r2SCAN ΔSCF run on beta-Si3N4 (P6_3/m, no. 176), Sc_Si, charge -1, atom: Si with 4 N at 1.66 to 1.75 Å, 3.0 Å from the defect (remark: such values missed their lab check; the frozen core may make Si's shifts 10 to 20% too large) finished: Si 2p core-level binding energy shift from the defect-free crystal = -0.86 eV, initial-state term of ΔE_B(Si 2p) (defective minus perfect crystal) = -0.84 eV, ΔE_B(Si 2p) due to final-state effects (vs. the pristine host) = -0.02 eV
optB88-vdW//r2SCAN+rVV10 run on OH-terminated amorphous Al2O3 (7.2 OH nm⁻²), MoCl5 adsorbed on a full inhibitor layer of pivalic acid (bound by tBuCOOH + OH* → C5H9O2* + H2O; 3.6 per nm²), less one molecule per cell,, surface cell area 1.11 nm² (remark: not checked against measurements; one patch of a glass that a learned potential made; the slab has a lower form) finished: molecular adsorption energy, E(surface + molecule) − E(surface) − E(molecule) = -1.02 eV
optB86b-vdW on r2SCAN geometries run on cubic AlNi (Pm-3m, no. 221), vacancy-mediated migration of Cu, replacing aluminum, with an aluminum-site vacancy as its partner (remark: not checked against measurements) finished: binding energy of the solute–vacancy pair (positive values mean binding) = 0.08 eV
r2SCAN on r2SCAN+rVV10 geometries run on bare, unpassivated (10-10) AlN, intact adsorbed N2, coverage = 1.08/nm2 finished: ΔE_vac (adsorbate-covered minus adsorbate-free surface) = -0.35 eV